| compound | case | functional | remark | result |
|---|---|---|---|---|
| N,N'-dimethylacetamidine adsorbed on α-cristobalite SiO2(101) with 4.9 single silanols per nm² | undissociated, 0.61 molecules/nm² | r²SCAN+rVV10 | this method missed its lab check; at best metastable, as a reacted form is lower in r2SCAN+rVV10 | E_ads (negative for stable adsorption) -1.26 eV |
| octamethylcyclotetrasiloxane adsorbed on bare Cu(111) | undissociated, 0.67 molecules/nm² | vdW-DF2 | the same calculation in r2SCAN+rVV10 missed its lab check | E_ads (negative for stable adsorption) -0.66 eV |
| atomic F adsorbed on fluorinated monoclinic HfO2(001), with 7.6 bridging F per nm² | coverage 0.95 per nm² | rev-vdW-DF2//r²SCAN+rVV10 | not checked against measurements; one of several forms of this termination; the surface is metastable, as it has a lower form | E_ads (negative for stable adsorption) -2.34 eV; adsorption energy relative to ½ F2 -1.16 eV |
| Al(EtCp)I2 adsorbed on Al/Ir-terminated IrAl(110) | - | optB88-vdW//rev-vdW-DF2 | the same calculation in rev-vdW-DF2 missed its lab check | adsorption energy (negative values indicate binding) -3.45 eV; formation energy referenced to solid Al and gas-phase CH4, HI and H2 1.28 eV |
| Al(N(CH3)2)Cl2 adsorbed on Al-terminated θ-CuAl2(001) | - | optB88-vdW//rev-vdW-DF2 | the same calculation in rev-vdW-DF2 missed its lab check | adsorption energy (negative values indicate binding) -2.37 eV; formation energy (reference states: Al(s), CH4(g), NH3(g), HCl(g), H2(g)) -3.21 eV |
| benzene adsorbed on Si(100)-(2×1), with one H on each dimer atom | undissociated, 0.85 molecules/nm² | ωB97M-V//r²SCAN+rVV10 | not checked against measurements | E_ads (negative for stable adsorption) -0.34 eV |
| Mo(CO)6/NiSi(010) adsorption system, bare substrate, Pnma axes with b < a and b < c | undissociated, 0.89 molecules/nm² | rev-vdW-DF2 | not checked against measurements; the thin slab distorts; the surface is metastable, as it has a lower form; at best metastable, as a reacted form is lower in r2SCAN+rVV10; a bond of the surface opens | E_ads (negative for stable adsorption) -1.49 eV |
| BF3 on clean Co(0001) | undissociated, 1.19 molecules/nm² | vdW-DF2 | the same calculation in r2SCAN+rVV10 missed its lab check | E_ads (negative for stable adsorption) -0.19 eV |